Compound, Space group, Functional, Remark, Magnetization M [μ_B/atom]
Cs2SbI5, "P4/mmm, #123", r2SCAN, -, 0.0
Lu6MoSb2, "P-62m, #189", r2SCAN+rVV10, -, 0.0
SrCaAs2, "P63/mmc, #194", r2SCAN, -, 0.0
AsO, P21/c, r2SCAN, -, 0.0
ThAsPo3, "P4/nmm, #129", r2SCAN+rVV10, -, 0.0
Mo3Zn2C, "P4132, #213", r2SCAN, -, 0.0
Sc3P, "Pnma, #62", r2SCAN, -, 0.0
HgSbO3, "P-31m, #162", HSE06, -, 0.0
Sr3Pt, "Cmcm, #63", r2SCAN, -, 0.0
KSnBiAs2, P3m1, r2SCAN+rVV10, -, 0.0
Mg3Ni20P6, Fm-3m, r2SCAN, -, 0.0
MgZnGe2As4, I-4, r2SCAN+rVV10, -, 0.0
chalcopyrite silver aluminum selenide, -, r2SCAN, -, 0.0
Rb2HgTe2, "Ibam, #72", r2SCAN+rVV10, -, 0.0
GaAlCl4 (gallium(I) tetrachloroaluminate), "Pnna, #52", r2SCAN, -, 0.0
Al3Ge5Si2As2, Pmm2, r2SCAN, -, 0.0
K4Cu11Se13, "I-42m, #121", r2SCAN+rVV10, -, 0.0
YbNiN, P42/mmc, r2SCAN, the magnetic order is undecided, 0.0
Ca2Sn3Te5, "R-3m, #166", r2SCAN+rVV10, -, 0.0
Os3Ge7, "Im-3m, #229", r2SCAN, -, 0.0
K4Ge3Te6, "C2, #5", r2SCAN, -, 0.0
ScRhSb, "F-43m, #216", PBEsol, -, 0.0
HgZn(SeCN)4, "I-4, #82", r2SCAN, -, 0.0
CdAlSbTe, "R3m, #160", r2SCAN, -, 0.0
NaBeF3 (sodium trifluoroberyllate), "R-3c, #167", r2SCAN+rVV10, -, 0.0
ZrP2O6F2, "P-3m1, #164", r2SCAN+rVV10, -, 0.0
Ba3Nb6Si4O26, "P31m, #157", PBE0, -, 0.0
CaICl (calcium chloride iodide), "Pmn21, #31", r2SCAN+rVV10, -, 0.0
LaCuOS (lanthanum copper oxysulfide), "P4/nmm, #129", r2SCAN, -, 0.0
Mn2RuPt, "P4/mmm, #123", PBE, -, 0.0
LaHoZn2, "Fm-3m, #225", r2SCAN, 4f moments left out; the magnetic order is undecided, 0.1
ThBC2P, "C2, #5", r2SCAN, -, 0.0